RPBE on rescaled r²SCAN geometries gives hydrogen trapped by the nitrogen vacancy in tetragonal Ta4N3 (I4/mmm, tetragonal) (most stable of the nonequivalent N vacancy sites, H neighboring 6 Ta) (remark: not checked against measurements; a site further from the vacancy may bind it more) a binding energy of interstitial H to the vacancy (positive if they attract, without zero-point energy) of -0.05 eV and a binding energy of interstitial H to the vacancy (positive if they attract, with zero-point energy from r2SCAN) of -0.10 eV. optB88-vdW//rev-vdW-DF2 gives the reaction AlH2(Cp)* → AlH(Cp)* + H* on Al-terminated NiAl(100) (remark: the same calculation in rev-vdW-DF2 missed its lab check; an adsorbate's ring lies on the surface, and has nearly left its metal) an activation barrier from the adsorbed reactant of 0.69 eV. optB86b-vdW predicts that 2L GaTe with parallel GaSe-type layers, sliding AbbA BccB → AbbA CaaC (stacking notation starts at the bottom, capitals mark anions) (remark: not checked against measurements) has a lattice constant (fixed at the lone layer's) of 4.083 Å, a change in the electrostatic potential step (vacuum above minus below) of 100.6 mV, a switchable 2D polarization (half the magnitude of the change in the vertical dipole per area) of 0.445 pC/m, a 2D elastic constant C11 of one layer of 60.2 N/m and a 2D elastic constant C12 of one layer of 13.4 N/m. rev-vdW-DF2 gives the reaction Ir(C2H4)2(acac)(g) + 2 N2H4(g) → Ir(s) + 3/2 C2H4(g) + 4 HCN(g) + 2 CO(g) + 13/2 H2(g) (acac: acetylacetonate) (remark: this method missed its lab check, putting depositions too far uphill) an electronic reaction energy of 7.57 eV, a reaction free energy with each gas at 1 bar (200 °C) of -1.75 eV, a reaction free energy with each gas at 1 bar (300 °C) of -3.30 eV and a reaction free energy with each gas at 1 bar (400 °C) of -4.87 eV. r²SCAN gives a Ga atom (bonded to 5 O; to 4 O without the defect; 3.56 Å from the defect) at interstitial H (charge -1; as H on metal; nearest metals Zn at 1.6 Å, Zn at 1.7 Å, Ga at 2.8 Å, Ga at 3.3 Å and Zn at 3.4 Å) in amorphous Ga-Zn oxide (Ga:Zn = 1:1) (remark: such values missed their lab check; a learned potential made the glass; usually not the lowest form at this charge; includes a lasting rearrangement of the glass) a quadrupole coupling C_Q of ⁷¹Ga of -10.1 MHz and a field-gradient asymmetry η of 0.89. LAK on r²SCAN geometries predicts that an O atom (bonded to 1 In and 2 Zn; 2.63 Å from the defect) at an O vacancy (charge 0; the missing O was bonded to 3 In and 1 Zn; nearest metals Zn at 1.5 Å, In at 2.1 Å, In at 2.1 Å, In at 2.6 Å and In at 3.5 Å) in amorphous In-Ga-Zn oxide (In:Ga:Zn = 2:1:1) (remark: such values missed their lab check; a learned potential made the glass; it may ionize in a larger cell) has a quadrupole coupling C_Q of ¹⁷O of 3.00 MHz. r²SCAN on r²SCAN+rVV10 geometries predicts that a C atom (bonded to 3 H and C) of intact adsorbed BuSH on bare (010) surface of NiSi (space group Pnma, b < a and b < c) (at a coverage of 0.89/nm²) (remark: the thin slab distorts; the surface is metastable, as it has a lower form; at best metastable, as a reacted form is lower) has a Bader charge of C (ground state) of 0.01 e. CCSD(T) with measured sublimation enthalpies and rev-vdW-DF2's formation energy of the solid gives the reaction 21/2 [AlH(CH3)2]2(g) + 9/4 [CuCl]4(g) → Cu9Al4(s) + 8 Al(CH3)3(g) + 9 Al(CH3)2Cl(g) + 21/2 H2(g) a reaction enthalpy at 298 K of -5.16 eV. r²SCAN-D4/SMD//B3LYP-D4 predicts that the wet-etch step in which F⁻ cleaves the Si-O bond of Si(CH2NH2)(OH)2-OSiH3, a cluster representing a low-κ film or a silane monolayer, in aqueous solution (associative attack at 1 molar etchant, with 3 more water molecules included explicitly) (remark: this method missed its lab check) has a Gibbs energy of the reactant complex relative to the separated reactants (25 °C) of -3.5 kJ/mol, a Gibbs energy of the first transition state relative to the separated reactants (Si-F forms, 25 °C) of 27.0 kJ/mol, a Gibbs energy of the intermediate relative to the separated reactants (adduct, 25 °C) of 20.3 kJ/mol, a Gibbs energy of the second transition state relative to the separated reactants (Si-O breaks, 25 °C) of 45.9 kJ/mol and a Gibbs energy of the product complex relative to the separated reactants (25 °C) of 6.4 kJ/mol. TASK predicts that a Ga vacancy near the interface of SiO2 on the polar faces of GaN (3.9 Å into the GaN from interface 2, the N face, (000-1), of GaN against SiO2, at a site bonded to 4 N) (remark: one site in one model; the defect moves or rebonds away from this site; not converged with the cell's size; the same calculation in HSE06 missed its lab check) has an effective correlation energy U (charge +1) of -0.63 eV. LDA on r²SCAN+rVV10 geometries predicts that a Pca2_1 Hf0.5Zr0.5O2 (100) slab in vacuum (6 cation layers) (polar axis c, Hf and Zr in alternate planes, 1×2 cell, bare, doped with 1 Ce for Hf per 51 Å² cell, dopants in the middle layers) (remark: not checked against measurements; its sign can depend on which middle layer the dopants took) has a change on doping in the vacuum-level step (face with the higher vacuum level before doping minus face with the lower vacuum level before doping) of 0.04 eV. r²SCAN predicts that wurtzite-structure ZnO with 8.33% cation-site occupancy by aluminum and 4.17% charge-compensating metal-site vacancies (zero stress, single Zn42Al4O48 SQS, homogeneous polarization switching via the nonpolar h-BN-like phase) (remark: the same calculation in r2SCAN+rVV10 missed its lab check; real films switch at far lower fields) has an intrinsic coercive field from the path's steepest slope (forward) of 17.9 MV/cm and an intrinsic coercive field from the path's steepest slope (backward) of 17.0 MV/cm.